Crystal	Symmetry	Case	Theory	Remark	Result
third transition state in the aqueous cleavage of the Si-O bond of Si(OSiH3)3-OSiH3 (a cluster model of SiO2) by two HF	-	3 further explicit waters, etchant at 1 mol/L, its parts already together, associative path; at this point: Si-O breaks	ωB97M-V/SMD//B3LYP-D4	-	Wiberg bond index (WBI) for the Si-O bond to the departing group 0.23; IAO partial charge of the central Si 1.93 e; net atomic charge of the leaving O from IAO population analysis -0.86 e
H abstraction, Mo((CH$_3$)$_3$CN)2(N(CH$_3$)$_2$)2(ads) → Mo((CH$_3$)$_3$CN)2(CH$_3$NCH$_2$)(N(CH$_3$)$_2$)(ads) + H(ads), on Mo(110) with 24.0 B atoms/nm² preadsorbed	-	supercell area of 1.75 nm²	rev-vdW-DF2	the search may have missed a lower arrangement of the layer	ν$_{imag}$ of the transition state (magnitude, slab frozen) 776 cm^-1; q$_{Bader}$(ads) at the TS -0.90 e; ΔE$_{ZPE}$‡ for the forward reaction -0.18 eV
rutile GeO2	P42/mnm	W migration by the interstitial mechanism, path: the lowest for long-range travel along one line, charge +3	DFT (PBEsol)	a rival form or path lies close; not checked against measurements	activation volume for migration (positive when the barrier increases with pressure) -2.3 Å^3
N replacing O near the interface of an amorphous HfO$_2$ layer on amorphous InGaZn$_4$O$_7$	-	within a-HfO$_2$, 1.7 Å beyond interface 2, first shell of 3 Hf	hybrid DFT (HSE06)	one site in one model; a metastable level; includes a wider rearrangement of the stack; this method missed its lab check; includes rebonding	E − E$_V$ of amorphous InGaZn$_4$O$_7$ for the vertical 0 → -1 transition 3.31 eV; lattice relaxation energy following the vertical 0 → -1 transition 1.48 eV; E − E$_V$ of amorphous InGaZn$_4$O$_7$ for the vertical -1 → 0 transition 0.41 eV; lattice relaxation energy following the vertical -1 → 0 transition 1.42 eV; ΔQ between the relaxed geometries of charge states 0 and -1 20.0 amu^½ Å
B$_4$C	No. 8	substitutional As impurity at the C site (As$_\text{C}$), substitutional site 2a, coordination number 6 with B ligands, mean bond length at the site 1.74 Å	DD-RSH-CAM	a charge may not be stable; this method missed its lab check	charge-state transition level (1-/3-) referenced to the VBM 3.99 eV; charge-state transition level (1-/3-) under the CBM 0.03 eV
zinc-blende SiGe	F-43m	Ag on Si's site, an ordered alloy, charge -1, spin 1, about C3v symmetry, nucleus: Ge with 3 Si at 2.36 to 2.37 Å and 1 Ag at 2.44 Å, 2.44 Å from the atom with the most spin	hybrid DFT (HSE06)	the ground state is unsure; rough, as it's sensitive to the k-mesh; the isotropic part lacks core polarization	⁷³Ge hyperfine principal value A$_1$ (ordered by increasing magnitude) 6.46 MHz; ⁷³Ge principal hyperfine coupling constant of intermediate magnitude 6.46 MHz; ⁷³Ge principal hyperfine coupling constant (largest in magnitude) 6.96 MHz
BeTe	No. 216	shear plane (111), shear direction [1$\bar{1}$0], remaining stresses zero	DFT (r2SCAN)	-	Be-Te bond length (most elongated bond of this type) under a shear strain of 37.2% 2.640 Å; Be-Te bond length (most elongated bond of this type) under a shear strain of 38.5% 2.669 Å; Be-Te bond length (most elongated bond of this type) under a shear strain of 40.2% 2.737 Å
Ti at the coherently matched interface of an h-BN bilayer with Cu(111)	-	area per solute 0.66 nm², supercell with 1:1 surface cells, rotation angle 0°, in-plane strains in BN of 0.7% and 0.7%	r2SCAN+rVV10	not checked against measurements; an idealized interface, with no sites tried inside the BN; includes a transfer of charge that parted faces wouldn't have	free-surface segregation energy of a solute from a substitutional site in bulk Cu to the BN fracture surface (negative if bound) 3.78 eV
In-Ga-O in the amorphous phase (In:Ga at. ratio 2:1)	-	O atom (bonded to 3 In and 1 Ga; 2.78 Å from the defect) at an O vacancy holding two H (charge 0; as two H on metals; the missing O was bonded to 1 In and 2 Ga; nearest metals Ga at 1.9 Å, Ga at 2.0 Å, In at 2.5 Å, In at 3.1 Å and In at 3.3 Å)	HSE06 on r2SCAN geometries	such values missed their lab check; a learned potential made the glass	¹⁷O quadrupolar coupling constant C_Q 2.75 MHz
α-SnO	P4/nmm	F on O's site next to interstitial H, charge +2, C1 symmetry, local vibrational mode: the 2nd highest of 3, a bend or wag of H across its bond to O	DFT (r2SCAN)	-	kinetic energy distribution (KED) fraction for the H atom in the defect 0.98; tilt of the defect H atom's oscillation direction away from the c-axis 81 °
SiO$_2$(101) (α-cristobalite, 4.9 single silanols/nm²)	-	reaction O-SiH3* + Me2NNH2 → O-SiH2(NHNMe2)* + H2 (co-reactant's ligand exchange; following O-H* + SiH3(NiPr2) → O-SiH3* + HNiPr2; the grafted Si is bonded to one O of the surface), cell area 1.63 nm²	RPBE//r2SCAN+rVV10	r2SCAN+rVV10 missed its lab check on barriers	E$_a$ (from the adsorbed state) 1.39 eV; relative energy of the TS (separated reactants = 0) 1.21 eV; reverse activation energy relative to the adsorbed products 1.64 eV
clean monoclinic HfO$_2$(001) slab	-	N atom (in C6H16NSi; bonded to 2 C and Si) of reacted SiH3(NiPr2) (split into C6H16NSi (on Hf and O) and H (on Hf)), coverage = 0.95/nm2	r2SCAN ΔSCF on r2SCAN+rVV10 geometries	not checked against measurements; the surface is metastable, as it has a lower form; other products may be lower	ΔE$_B$(N 1s) relative to gaseous SiH$_3$(NiPr$_2$) (reference N bound to 2 C and Si) 0.15 eV; N 1s initial-state shift with respect to N bound to 2 C and Si in the gas-phase SiH$_3$(NiPr$_2$) molecule 1.21 eV; relaxation part of the N 1s core-level binding-energy shift relative to N with 2 C and Si neighbors in isolated gas-phase SiH$_3$(NiPr$_2$) -1.06 eV